Simulation summary

When BrGeI₂Rb in Cm is calculated with r2SCAN+rVV10 shifted to the HSE06 gap, the index of refraction for c-polarized light (589 nm) is 2.49, the n(589 nm) for E ⊥ bc is 3.35 and the refractive index nb at 589 nm is 3.48.
When CrMoO₆Ta in C2/c is calculated with r2SCAN+U shifted to the HSE06 gap, the index of refraction at 589 nm for light polarized 32° from the c-axis is 2.43, the refractive index at 589 nm for light polarized at 33° to a is 2.59 and the refractive index nb at 589 nm is 2.81.
We ran r2SCAN+rVV10 shifted to the HSE06 gap on KAc2US6 in R3 and found that its index of refraction at 589 nm for light polarized perpendicular to the c-axis is 2.31 and its index of refraction for c-polarized light (589 nm) is 2.29.
When N₂OZr₂ in P1 is calculated with r2SCAN shifted to the HSE06 gap, the refractive index at 589 nm for light polarized at 47° to a is 2.67, the index of refraction at 589 nm for light polarized 38° from the c-axis is 2.70 and the refractive index at 589 nm in a direction 29° from the b axis is 2.73.
When C₃₂H₃₆Cl₂N₄O₄Ru in P1̄ is calculated with r2SCAN+rVV10 shifted to the HSE06 gap, the index of refraction at 589 nm for light polarized 36° from the c-axis is 1.73, the refractive index at 589 nm for light polarized at 36° to a is 2.09 and the refractive index at 589 nm in a direction 35° from the b axis is 2.46.
We ran r2SCAN+U shifted to the HSE06 gap on K2NiF4-type La₂NiO₄ and found that its index of refraction at 589 nm for light polarized perpendicular to the c-axis is 2.18 and its index of refraction for c-polarized light (589 nm) is 2.27.
We ran r2SCAN+rVV10 shifted to the HSE06 gap on AsBa₂PZn in Pmmn and found that its a-axis refractive index at 589 nm is 3.50, its refractive index nb at 589 nm is 3.78 and its index of refraction for c-polarized light (589 nm) is 3.43.
When PbZn(SeO4)2 in R-3 is calculated with r2SCAN shifted to the HSE06 gap + spin-orbit coupling, the index of refraction at 589 nm for light polarized perpendicular to the c-axis is 2.01 and the index of refraction for c-polarized light (589 nm) is 1.95.
We ran r2SCAN shifted to the HSE06 gap on AsBiCa₂O₆ in Cmc2₁ and found that its a-axis refractive index at 589 nm is 1.93, its refractive index nb at 589 nm is 1.89 and its index of refraction for c-polarized light (589 nm) is 1.98.
We ran r2SCAN+rVV10 shifted to the HSE06 gap on C₈H₁₂I₂N₄Se₂ in P1̄ and found that its index of refraction at 589 nm for light polarized 10° from the c-axis is 1.95, its refractive index n for 589 nm light polarised nearly normal to the b–c plane is 1.97 and its refractive index at 589 nm nearly normal to the ac plane is 2.53.
When C₃H₇ClN₈ in P1̄ is calculated with r2SCAN+rVV10 shifted to the HSE06 gap, the refractive index at 589 nm in a direction 25° from the b axis is 1.54, the refractive index at 589 nm for light polarized at 30° to a is 1.85 and the index of refraction at 589 nm for light polarized 26° from the c-axis is 1.94.
We ran r2SCAN+U shifted to the HSE06 gap on Tl3CeBr6 in P21/c and found that its index of refraction at 589 nm for light polarized 10° from the c-axis is 1.86, its refractive index at 589 nm for light polarized at 21° to a is 1.89 and its refractive index nb at 589 nm is 1.91.